H2S(ads) on clean Ni(111), intact molecule, surface coverage 1.20 nm^-2; r2SCAN+rVV10 (remark: at best metastable, as a reacted form is lower in r2SCAN+rVV10); deformation energy of the surface: 0.11 eV; deformation energy of the adsorbate: 0.02 eV; interaction energy of the deformed adsorbate and surface: -1.02 eV; nonlocal dispersion term of the adsorption energy: -0.24 eV; zero-point energy change on adsorption: 0.07 eV; highest harmonic wavenumber of the adsorbate: 2468 cm-1
CHC(O)CHC(C)O adsorbate on Mo(111); rev-vdW-DF2; net Bader charge on the adsorbate: -2.79 e; work function change on adsorption (one adsorbate per 1.2 nm²): 0.16 eV; highest harmonic wavenumber of the adsorbate: 3040 cm-1
gas-phase EI fragmentation pathway TaH3 + e⁻ → TaH2 + H⁺ + 2e⁻; ωB97M-V//ωB97X-D3(BJ) (remark: not checked against measurements; a ground state's spin is unsure); thermochemical threshold energy at 0 K: 16.66 eV
gaseous OsOF3⁺, triplet, cation of: trifluorooxoosmium; ωB97M-V//ωB97X-D3(BJ); electronic energy of the singlet relative to the triplet: 0.17 eV
In-Ga-Zn oxide (amorphous, 1:1:4 metal atomic ratio), O atom (of a hydroxyl; neighbours Ga at 1.90 Å (which has 4 O), Zn at 2.04 Å (4 O); H at 0.981 Å; 0.98 Å from the defect) at interstitial H (charge +1; as a hydroxyl; nearest metals Ga at 2.4 Å, Zn at 2.6 Å, In at 2.6 Å, Ga at 3.1 Å and Ga at 3.5 Å); LAK with a full core hole on r2SCAN geometries (remark: such values missed their lab check; a learned potential made the glass); shift of the onset of the O K-edge absorption (relative to the same atom without the defect): 2.13 eV; shift of the centroid of the O K-edge absorption (relative to the same atom without the defect): 0.90 eV
Si0.5Ge0.5(100)-(2×1), with one F on each dimer atom, etch step (*Ge)(*GeF)(*Si)SiF + F2(g) → (*Ge)(*GeF)SiF2 + *SiF (F2 breaking the Si-Si back bond), at the Si that starts bonded to F at 1.59, Si at 2.35, Ge at 2.39 and Ge at 2.47 Å, whose 2.35 Å bond breaks, 1.22 nm² cell; RPBE//r2SCAN+rVV10 (remark: not checked against measurements; one random arrangement of the alloy); reaction energy (from the separated reactants to the product): -6.31 eV
In-Zn-O in the amorphous phase (In:Zn at. ratio 1:3), O atom (bonded to 2 In and 2 Zn; 3.36 Å from the defect) at an O vacancy (charge +2; the missing O was bonded to 2 In and 2 Zn; nearest metals In at 1.6 Å, Zn at 2.8 Å, In at 2.8 Å, Zn at 3.2 Å and Zn at 3.2 Å); LAK on r2SCAN geometries (remark: such values missed their lab check; a learned potential made the glass; includes a lasting rearrangement of the glass); quadrupole coupling C_Q of ¹⁷O: -2.31 MHz
electron-impact ion-pair formation from gas-phase Sr(O2CH)2 yielding Sr(O2CH)⁺ and O2CH⁻; B2GP-PLYP-D3(BJ)//ωB97X-D3(BJ) (remark: not checked against measurements); thermochemical threshold energy at 0 K: 7.32 eV